DFT results

1. Al4AsP3 (P-43m): PBEsol electron effective mass 0.29 m_e
2. WSSe (P-3m1), two-dimensional structure, 2 layers: GLLB-SC electron effective mass 0.60 m_e
3. MoWS2Se2 (Cm), two-dimensional structure, 2 layers: r²SCAN+D3(BJ) electron effective mass 0.46 m_e
4. BiSb3Se2Te4 (Cm): LDA electron effective mass 0.12 m_e
5. HgPdRb2I6 (I4/mmm): PBE electron effective mass 0.40 m_e
6. PtSnS4 (C2/m), two-dimensional structure, 1 layer: LDA electron effective mass 0.48 m_e
7. InBGa4Al6Sb12 (Cm): PBEsol (remark: doubtful) electron effective mass 0.07 m_e
8. Cd10SeSTe8 (Pm): TPSS electron effective mass 0.09 m_e
9. ZrHf5N8 (I-4): PBEsol electron effective mass 0.56 m_e
10. Ga4Te2SeS (Cm): rVV10 electron effective mass 0.12 m_e
11. Hf4PbSnBa2O12 (Pmm2): revPBE electron effective mass 1.02 m_e
12. GaAlIn2S6 (R3): PBE+D3 electron effective mass 0.10 m_e
13. Ga2In2S3Se (Pm): PBE+D3(BJ) electron effective mass 0.25 m_e
14. ScCl3 (R-3), sheet, 2 layers: vdW-DF-C09 electron effective mass 2.35 m_e
15. AlBi2ScO6 (R3): r²SCAN electron effective mass 0.54 m_e
16. Ti2CO2 (I-4m2): PBE+D3(BJ) electron effective mass 0.72 m_e
17. Cr3InO4Cl4 (Fmm2), two-dimensional structure, 1 layer: rev-vdW-DF2 electron effective mass 1.00 m_e
18. Sn2Ge2SSe3 (Pm): GLLB-SC electron effective mass 0.24 m_e
19. Zn2CdMgO4 (Cm): PBE+D3(BJ) electron effective mass 0.17 m_e
20. In2SeS (R3m): LDA electron effective mass 0.09 m_e
21. ZrHfBa8O12 (R-3): PBEsol electron effective mass 5.91 m_e
22. Ag3LiC2O6 (P1): PBE electron effective mass 0.92 m_e
23. GaAlN2 (R-3m): LDA (remark: doubtful) electron effective mass 0.31 m_e
24. SrCaC2H4O6Cl2 (Cm): PBEsol (remark: doubtful) electron effective mass 3.66 m_e
25. SnGeSi2O8 (C2): r²SCAN electron effective mass 0.60 m_e
26. BiSbS3 (P21/m), two-dimensional structure, 1 layer: LDA (VWN) electron effective mass 0.16 m_e
27. Pb5S4Se (C2/m): PW91 (remark: doubtful) electron effective mass 0.14 m_e
28. Al2In2As3Sb (Pmm2): LDA electron effective mass 0.05 m_e
29. LiAsSe2 (C2/m): r²SCAN electron effective mass 0.25 m_e
30. Al4AsSb3 (P-43m): PBEsol electron effective mass 0.17 m_e
31. Al2PAs (R3m): LDA electron effective mass 0.34 m_e
32. zircon-type HfSiO4: PBE (remark: doubtful) electron effective mass 3.55 m_e